DFT results

We ran HSE06 on the (100) surface of ordered PbZr₀.₂₅Ti₀.₇₅O₃ [I4mm, No. 107] (ZrTi₃O₈-terminated, with Pb₄O₄ beneath, from the bulk band edges) and found that its ionisation energy is 5.96 eV. When the (001) surface of SrV₂O(PO₄)₂ [Pnma, No. 62] (O-terminated, with O and VO₂P beneath, from the bulk band edges) is calculated with HSE06, the ionisation energy is 6.95 eV. When the (110) surface of Fe2TiO5 [Cmcm] (ending in 2 O over O, from the bulk band edges) is calculated with r²SCAN+U, the ionisation energy is 6.49 eV. We ran r2SCAN on the (001) surface of Sr6Sc2Al4O15 [C2] (ending in half a plane of Sr over O, from the bulk band edges) and found that its ionisation energy is 4.54 eV.